Q: What does optB88-vdW give for PtCu3 in Pmm2 (-3% uniaxial strain along [010], other dimensions held)?
A: The N(E) within ~0.2 eV of E_F is 0.321 states/eV per atom and the mean carrier speed at the Fermi energy is 6.485 10⁵ m/s.

Q: What does HSE give for TiW2CrN2 in P4mm?
A: The N(E) within ~0.2 eV of E_F is 0.196 states/eV per atom.